DFT results

Si-C cleavage by HF2⁻(aq) in Si(OH)3-CH2Si(OH)3 (cluster model for SiC or SiCO), explicit solvation by 3 further H2O, 1 mol dm⁻³ etchant, by an associative mechanism / B3LYP-D4/C-PCM (remark: this method missed its lab check) / ΔG(lower → upper point) at T = 25 °C using the barrier-determining pair from ωB97M-V: 140.5 kJ mol⁻¹
*Co(CH2CHCH2)(CO)3 decomposition to *Co(CH2CHCH2)(CO)2 + *CO over the Si-terminated (111) facet of CoSi2 already covered by 8.1 Cl adatoms per nm², cell cross-section 1.49 nm^2 / harmonic transition-state theory on optB88-vdW//rev-vdW-DF2 (remark: the same calculation in rev-vdW-DF2 missed its lab check on clean surfaces' barriers; the layer rearranges into a higher form than its reference, and a lower one may exist; the barrier may be far too high, as the top wasn't joined to the reactant; any barrier to entering the layer is left out; no saddle, as the path falls straight to the products; may be too fast, as any rise to the separated fragments isn't counted) / base-10 logarithm of the reaction probability per incident gas molecule at 300 °C, if not blocked by the layer: -4.3
wet-etch step in which H3PO4 and H3O⁺ in water jointly break the Si-O bond of the SiO2 cluster model Si(OSiH3)(OH)F-OSiH3, 3 extra explicit H2O, [preassociated etchant] = 1 M, associative mechanism / ωB97M-V/SMD//B3LYP-D4 (remark: this method missed its lab check; in ωB97M-V/SMD it lies below a neighboring minimum, so is no barrier from that side) / ΔG(TS3, Si–O cleavage) vs. separated reactants at 25 °C: 65.2 kJ mol⁻¹
regular Si atom (as a self-trapping site) near the interface of La-doped HfO2/SiO2 on Si(001), 2.0 Å into amorphous SiO2 from interface 4, the lower (001) face of Si against SiO2, site bonded to 4 O / HISS (remark: one site in one model; shallow levels aren't counted) / stable charge q for EV ≤ EF ≤ EC of Si: 0.00 e
AlN(10-10) passivated with one OH group on every outermost Al and one H atom on every outermost N, loss peak (mostly the O-H stretch of weakly hydrogen-bonded OH bonded to Al) in the infrared difference spectrum (after less before, reacting groups only, field normal to the surface, 20 cm-1 line width) of the step O-H* + Hf(NMe2)4 → O-Hf(NMe2)3* + HNMe2, supercell cross-section 0.9 nm² / r2SCAN+rVV10 (remark: noisy force constants; the product may have lower forms) / harmonic vibrational wavenumber ν̃: 3751 cm^-1
amorphous In-Zn oxide (In:Zn = 2:1), Zn atom (neighbours O at 2.11, 2.11, 2.16 and 2.37 Å; H at 1.59 Å; nearest metal Zn at 2.75 Å; 1.59 Å from the defect) at interstitial H (charge -1; as H on metal; nearest metals Zn at 1.6 Å, Zn at 2.2 Å, Zn at 2.7 Å, In at 2.8 Å and Zn at 3.0 Å) / HSE06 on r2SCAN geometries (remark: such values missed their lab check; a learned potential made the glass; usually not the lowest form at this charge; includes a lasting rearrangement of the glass) / C_Q (e²qQ/h) of ⁶⁷Zn: -22.2 MHz / quadrupolar asymmetry parameter ηQ: 0.71
SiMe3Cl adsorbed on bare tetragonal SrTiO3(001), SrO-ended, associative (non-dissociative) adsorption at 0.83 nm⁻² / r2SCAN+rVV10 (remark: the real surface's reconstruction is left out; at best metastable, as a reacted form is lower in r2SCAN+rVV10) / shortest Cl(adsorbate)-Sr(surface) bond length: 3.27 Å / largest change in Si–Cl bond distance upon adsorption: 0.031 Å / largest change in C–H bond distance upon adsorption: 0.015 Å
alpha-quartz SiO2 (space group P3221), vacancy of Si next to interstitial H, net spin 1 μB at charge -2 and 0 μB at charge -3, in a metastable form at charge -3 / HISS (remark: one charge is never the lowest (negative U); an unsure charge correction; this method missed its lab check) / (3-/2-) thermodynamic transition level above the valence band edge: 6.33 eV / (3-/2-) thermodynamic transition level below the conduction band edge: 2.64 eV
the reaction HCHO* → HCO* + H* on Ru(0001) precovered with 11.8 F per nm², 1.02 nm² cell / r2SCAN+rVV10//rev-vdW-DF2 (remark: the same calculation in rev-vdW-DF2 missed its lab check on clean surfaces' barriers; the barrier may be far too high, as the path may not begin at the reactant's lowest pose; any barrier to entering the layer is left out) / saddle-point energy with respect to the gaseous reactant: -0.09 eV
RuH(PF3)* → Ru(PF3)* + H* on Al/Ru-terminated RuAl(110) / harmonic transition-state theory on RPBE//rev-vdW-DF2 (remark: a ligand is bound by another atom than usual; the barrier may be far too high, as the path may not begin at the reactant's lowest pose) / log10(kf/s⁻¹) at 200 °C: 9.2 / log10(kf/s⁻¹) at 300 °C: 10.0 / log10(kf/s⁻¹) at 400 °C: 10.6
gas-phase ion-pair formation e⁻ + W(CO)5(NMe3) → W(CO)5⁻ + NMe3⁺ + e⁻ / B2GP-PLYP-D3(BJ)//ωB97X-D3(BJ) (remark: not checked against measurements) / minimum energy thermochemically required for the reaction at 0 K: 7.31 eV
F/Si(100)-(2×1) with F-Si-Si-F dimers, etch step (*Si)2SiF2 + Cl2(g) → (*Si)SiClF2 + *SiCl (Cl2 breaking the Si-Si back bond; once the site has reacted with 1 F2), supercell cross-section 1.18 nm² / transition-state theory on RPBE//r2SCAN+rVV10 (remark: r2SCAN+rVV10 missed its lab check on barriers; a lower path may exist; for an etchant aimed at that atom, though a free one may go elsewhere) / log10(r/s⁻¹) for barrier crossing per vacant site from the gas at 1 Torr and 25 °C: -14.0 / log10(r/s⁻¹) for barrier crossing per vacant site from the gas at 1 Torr and 250 °C: -6.9 / log10(r/s⁻¹) for barrier crossing per vacant site from the gas at 1 Torr and 600 °C: -3.0
Pt2Al3 (space group P-3m1), suspended (0001)-oriented film, 0.52 nm in thickness,, 5 atomic layers thick, Al surface and Pt subsurface layers on each side, 0.97 Å apart before relaxation / r²SCAN (remark: not checked against measurements) / formation energy per atom relative to the parent bulk crystal at 0 K: 0.602 eV atom⁻¹ / surface excess energy based on nominal area at 0 K: 1.57 J/m^2
Lu-doped, O-deficient tetragonal HfO2 (P42/nmc) with Lu on 6.25% of cation sites and compensating vacancies on 1.56% of O sites, film constrained in plane to the (001) net of the polar phase, biaxially strained by -2%, own lowest-energy orientation, alloy modeled by one Hf30Lu2O63 SQS / r2SCAN+rVV10 / mass density: 10.790 g cm⁻³ / effective frequency of the polar phonons: 217 cm^-1
beta-Si3N4 (space group P6_3/m), Hf-O pair (Hf(Si)–O(N)), charge state +1, at the N site with 3 Si neighbors at 1.73 Å / r²SCAN (remark: such values missed their lab check) / average change in nitrogen 1s binding energy from its perfect-crystal value for 2 atoms 3.1 Å from the defect center (initial-state approximation): 0.73 eV / initial-state Si 2p core-level shift ΔEB with respect to the perfect crystal for the atom at 3.2 Å from the defect centre: 0.32 eV / average change in nitrogen 1s binding energy from its perfect-crystal value for 2 atoms 3.3 Å from the defect center (initial-state approximation): 0.75 eV / initial-state N 1s core-level shift ΔEB with respect to the perfect crystal for the atom at 3.5 Å from the defect centre: 0.50 eV
GaP (F-43m) with a substitutional tellurium concentration of 1.5×10²¹ cm⁻³ (6.25% of the phosphorus sublattice), neutral dopants in a periodic supercell, undoped r2SCAN lattice parameters, without SOC / HSE06 on r2SCAN geometries (remark: not checked against measurements) / shift of the lowest split CBM level upon doping: -0.222 eV / spectral weight carried by the lowest level arising from the conduction-band-edge splitting: 75 % / ΔEC on doping, 2nd-lowest sublevel of the split edge: 0.183 eV / spectral weight of the second-lowest level formed by splitting of the conduction band edge Ec: 23 %
ML NbOCl2 (structure type: NbOI2), -2% uniaxial strain along the metal-oxygen chain axis, other axis clamped, relaxed from a polar start / LDA (remark: the same calculation in r2SCAN+rVV10 missed its lab check; it has no polar well) / chain-axis polar displacement of the metal ions: 0.000 Å
transition state in the aqueous oxidation of the Ge-Ge bond of Ge(SiH3)2(OH)-GeH3 (a cluster model of SiGe) by H2O2, 3 further explicit waters, etchant at 1 mol/L, one-step oxidation; at this point: 2 Ge-O bonds form, Ge-Ge breaks and O-O breaks / B3LYP-D4/C-PCM / Ge(central)–Ge(leaving) bond length: 2.520 Å / absolute value of the imaginary frequency: 355 cm^-1 / length of the partially formed Ge-O bond: 2.166 Å / angle between the incoming and leaving groups at the reaction center: 65 °
pristine (110) facet of rutile-type TiO2, C atom (in C2H3O2; bonded to 2 O and C) of reacted acetic acid (split into C2H3O2 (on Ti) and H (on O)), adsorbed at an areal density of 0.87/nm² / HSE06 ΔSCF on r2SCAN+rVV10 geometries (remark: not checked against measurements; other products may be lower; less sure, as electrons probably drifted into a level that the hole pulls down) / C 1s BE shift (reference: C attached to C and 2 O in AcOH vapor): -0.53 eV
α-Al2O3 (space group R-3c), Fe in an interstitial position, spin-polarized, total moment 2 μB at charge state +4 and 1 μB at charge state +3 / DD-r2SCAN (remark: an unsure charge correction) / mass-weighted atomic displacement between the relaxed +4 and +3 charge states: 1.02 amu^½ Å / maximum ionic displacement between the +4 and +3 charge states: 0.06 Å
a free-standing (100) film of 6 cation layers cut from polar orthorhombic (Pca21) ZrO2, polar axis c, 1×2 cell, bare, doped with 1 Al for Zr and 1 F for O per 51 Å² cell, dopants in the outermost cation layer / one-shot HSE06 on r2SCAN+rVV10 orbitals and geometries (remark: not checked against measurements; the doped film is only metastable) / doping energy per Al atom with corundum Al2O3 and HF as reservoirs, forming monoclinic ZrO2 and H2O: -1.549 eV per Al
4H-SiC (space group P6_3mc), O-Ti pair (O(C)–Ti(Si)), 4H polytype, charge 0, on the C site with 4 Si at 1.88 to 1.90 Å and the Si site with 4 C at 1.88 to 1.89 Å, atom: C with 3 Si at 1.86 to 1.88 Å and 1 Ti at 2.00 Å, 2.0 Å from the defect / PBEsol ΔSCF on r2SCAN geometries (remark: such values missed their lab check; the ground state's spin is unsure) / ΔEB(C 1s) relative to the same site in the perfect lattice: -0.43 eV / C 1s core-level binding energy shift relative to the average over C sites in the perfect crystal: -0.45 eV
InGaZnO4 in non-crystalline form, reaction Ga-O + NH3 → Ga-NH2 + H-O of one molecule with one Ga-O bond, at one 1.91 Å bond picked for a low transition state, with the attacked Ga bonded to 5 O, and the leaving O to 2 Ga and 1 In at angles of 104° and 105° to the bond, before the molecule comes / r2SCAN+rVV10 (remark: a learned potential made the glass) / Bader charge on the attacked Ga atom: 1.94 e / Bader charge on the leaving O atom: -1.28 e
In2O3 in non-crystalline form, reaction In-O + H2 → In-H + H-O of one molecule with one In-O bond, a single bond of length 2.13 Å selected for low TS energy, target In bound to 5 O, departing O bound to 4 In at 102°, 112° and 141° from the bond / r2SCAN+rVV10 (remark: barely checked against measurements; a learned potential made the glass; other bonds change too; probably about 0.2 eV too low, to judge by coupled cluster on molecules; the search is unsure in glasses with a metal; reducing the cations instead may be far more favourable; next to no barrier is left with zero-point energy) / reaction barrier measured from the molecule's most stable state beside the bond: 0.02 eV
elementary step SiH2Cl2* → SiHCl2* + H* on tetragonal WSi2(112) (Si termination) with N(CH3)2 pre-adsorbed at 4.0 per nm², cell cross-section 1.24 nm^2 / rev-vdW-DF2 (remark: the barrier may be too high, as the path starts above the reactants' lowest state) / Si–H distance in the transition state, breaking bond: 1.66 Å / absolute value of the transition-state imaginary frequency, frozen slab: 79 cm^-1 / q_Bader(ads) at the TS: -0.42 e / E_ZPE(TS) − E_ZPE(IS): -0.06 eV
AlFI2 adspecies on the Al termination of NiAl(100) / detailed balance with unit sticking on RPBE//rev-vdW-DF2 (remark: the same calculation in rev-vdW-DF2 missed its lab check on binding energies) / base-10 logarithm of the desorption rate constant in s⁻¹ at 200 °C: -3.9 / base-10 logarithm of the desorption rate constant in s⁻¹ at 300 °C: -0.3 / base-10 logarithm of the desorption rate constant in s⁻¹ at 400 °C: 2.2
elementary step SiH3Cl* → SiH2Cl* + H* on the Co/Si-terminated CoSi(100) surface precovered by 0.6 iPr-dad nm⁻², 1.56 nm² cell, iPr-dad: 1,4-diisopropyl-1,4-diazabutadiene / optB88-vdW//rev-vdW-DF2 (remark: the same calculation in rev-vdW-DF2 missed its lab check on clean surfaces' barriers) / Ea,rev (from separately adsorbed products): 0.52 eV / saddle-point energy with respect to the gaseous reactant: -1.32 eV
formation of [Co(C10H12N2O8)(H2O)]²⁻(aq) and H⁺(aq) from [Co(C10H13N2O8)(H2O)]⁻(aq), ligand, in any protonation state: ethylenediaminetetraacetate / ωB97M-V/SMD//B3LYP-D4 with 12 explicit outer waters (remark: this method missed its lab check; the method's mean absolute error on like measurements is 1.6 log units) / −log Ka at 25 °C: -0.1 / standard Gibbs free energy of reaction at 25 °C: -0.5 kJ mol⁻¹
amorphous multicomponent oxide with In, Ga and Zn cations in a mole ratio of 2:3:1, O atom (bonded to 2 In, 1 Ga and 1 Zn; 3.21 Å from the defect) at interstitial H (charge -1; as H on metal; nearest metals In at 1.7 Å, In at 3.0 Å, Ga at 3.1 Å, Ga at 3.3 Å and Ga at 3.6 Å) / r²SCAN (remark: not checked against measurements; a learned potential made the glass; usually not the lowest form at this charge; without the cell's charged background, about 0.2 eV higher per unit of positive charge; with the core hole its sign may differ) / initial-state O 1s core-level shift (CLS) from the mean O binding energy in the defect-free film: 0.20 eV / defect-induced initial-state shift in the O 1s binding energy of the same atom: -0.14 eV
intermediate in the aqueous oxidation of the Si-Ge bond of Si(OH)2-Ge on an edge of a ten-atom cage cut from silicon and capped with H, as on a (100) face, with Si elsewhere (a cluster model of SiGe) by HO2⁻, 3 further explicit waters, etchant at 1 mol/L, multistep oxidation; at this point: adduct / B3LYP-D4/C-PCM / length of the Si–Ge bond to the leaving group: 2.584 Å
Sn (space group I41/amd), white-tin-type structure, in tension along [110], other stresses relaxed / r²SCAN / true stress at 1% elongation: 0.74 GPa / true stress at 2.5% elongation: 1.77 GPa / true stress at 5% elongation: 3.25 GPa / true stress at 7.5% elongation: 4.35 GPa / true stress at 10% elongation: 5.07 GPa / true stress at 12.5% elongation: 5.35 GPa
the reaction HCOOH* → CHOH* + O* on Rh(111) precovered with 1.3 hfac per nm², 1.57 nm² cell, hfac: hexafluoroacetylacetonate / RPBE//rev-vdW-DF2 (remark: the barrier may be too high, as the path starts above the reactants' lowest state) / energy barrier for the surface reaction from the adsorbed initial state: 1.26 eV / Ea,rev (from separately adsorbed products): 0.70 eV